Computed values

r2SCAN meta-GGA predicts that NiCu2 (Immm) (remark: doubtful: it includes the strain energy of another functional's geometry) has an E_f of 0.0 eV atom⁻¹. MACE-MPA-0 (machine-learned potential) gives C15 SrIr2 an E_f of -0.3 eV atom⁻¹. MACE-MPA-0 (machine-learned potential) predicts that tetragonal CaSnZnO3 (P4mm, no. 99) (remark: doubtful: it includes the strain energy of another functional's geometry) has an E_f of -1.8 eV atom⁻¹. DFT-LDA predicts that trigonal GaB5N5P (P3m1, no. 156) (remark: doubtful: it includes the strain energy of another functional's geometry) has an E_f of -0.6 eV atom⁻¹. MS2 gives tetragonal Ta2Ir (I4/mcm, no. 140) (remark: doubtful: it includes the strain energy of another functional's geometry) an E_f of -0.4 eV atom⁻¹. DFT-LDA predicts that monoclinic ordered W0.5Mo0.5Te2 (Pm, no. 6) has an E_f of -0.1 eV atom⁻¹. optB88-vdW predicts that spinel ZnGa2O4 (Fd-3m) (remark: doubtful: it includes the strain energy of another functional's geometry) has an E_f of -2.0 eV atom⁻¹. GGA-PBEsol predicts that tetragonal Sr2SnTiO6 (P4/mmm, no. 123) has an E_f of -2.8 eV atom⁻¹. PET-OMAD-S (machine-learned potential) gives monoclinic Si8C7Ge (Pm, no. 6) an E_f of -0.1 eV atom⁻¹. PET-MAD-S 1.6 (machine-learned potential) gives trigonal SnMoSe4 (P-3m1, no. 164) (remark: doubtful: it includes the strain energy of another functional's geometry) an E_f of -0.3 eV atom⁻¹. vdW-DF-C09 predicts that trigonal ordered Mg0.5Zn0.5O (P3m1, no. 156) (remark: doubtful: it includes the strain energy of another functional's geometry) has an E_f of -2.2 eV atom⁻¹. GGA-PBE gives Fe2PtNi9 (P4/mmm) an E_f of -0.1 eV atom⁻¹. WC gives tetragonal ZrMoC2 (P4/mmm, no. 123) an E_f of -0.4 eV atom⁻¹. r2SCAN+rVV10 gives trigonal WCr3Al2C2 (P3m1, no. 156) (remark: doubtful: it includes the strain energy of another functional's geometry) an E_f of -0.1 eV atom⁻¹. PET-OMAD-S (machine-learned potential) gives KHgCl3 (Pm-3m) an E_f of -1.2 eV atom⁻¹. Experimentally, KHgCl3 (phase not stated) has a formation enthalpy of -671.1 kJ/mol. MACE-MPA-0 (machine-learned potential) predicts that Hf5ZrC2N4 (P-3m1) has an E_f of -1.6 eV atom⁻¹. PET-OMAD-S (machine-learned potential) gives Au2Bi (P63/mmc) an E_f of 0.1 eV atom⁻¹. GGA-PBEsol gives rhombohedral Ga4AlPAs4 (R3m, no. 160) an E_f of -0.3 eV atom⁻¹. AM05 predicts that rhombohedral ScAlO3 (R32, no. 155) (remark: doubtful: it includes the strain energy of another functional's geometry) has an E_f of -3.3 eV atom⁻¹. GGA-PBEsol gives monoclinic ordered AlP0.5As0.5 (Cm, no. 8) an E_f of -0.5 eV atom⁻¹. PBE+U gives orthorhombic GdCuO2 (Ibam, no. 72) an E_f of -2.4 eV atom⁻¹. GGA-PBE predicts that SnSi3O8 (C2) (remark: doubtful: it includes the strain energy of another functional's geometry) has an E_f of -2.3 eV atom⁻¹. GGA-PBE gives hexagonal NaY3S3TeSe (P-6, no. 174) (remark: doubtful: it includes the strain energy of another functional's geometry) an E_f of -1.4 eV atom⁻¹. GGA-PBE predicts that orthorhombic Ti3NbCo12 (Cmmm, no. 65) (remark: doubtful: it includes the strain energy of another functional's geometry) has an E_f of -0.2 eV atom⁻¹. AM05 predicts that orthorhombic MnGa6 (Cmcm, no. 63) (remark: doubtful: it includes the strain energy of another functional's geometry) has an E_f of -0.1 eV atom⁻¹. MACE-MPA-0 (machine-learned potential) gives cubic Hf3InN4 (Pm-3m, no. 221) an E_f of -1.2 eV atom⁻¹. r2SCAN meta-GGA predicts that monoclinic ordered HfSe1.25Te0.75 (Cm, no. 8) (Cm ordering, 54% unlike pairs) (remark: doubtful: it includes the strain energy of another functional's geometry) has an E_f of -1.3 eV atom⁻¹. MACE-MPA-0 (machine-learned potential) predicts that YAH (YAlO3) has an E_f of -3.4 eV atom⁻¹. As measured, YAlO3 (perovskite, Pnma) has a formation enthalpy of -1813.4 kJ/mol (298 K). GGA-PBEsol gives BaPbNb2O6 (P4mm) an E_f of -2.5 eV atom⁻¹. GGA-PBEsol gives rhombohedral YInN2 (R-3m, no. 166) an E_f of -0.9 eV atom⁻¹. GGA-PBE predicts that cubic Fe5ZnO8 (F-43m, no. 216) has an E_f of -1.3 eV atom⁻¹. GGA-PBEsol predicts that trigonal In2BSb3 (P-3m1, no. 164) has an E_f of 0.3 eV atom⁻¹.